First-principles data

- orthorhombic Cu2GeS2Te [Imm2]: DFT (PBEsol) lowest optical phonon at the zone centre (negative if imaginary) 66.60 cm⁻¹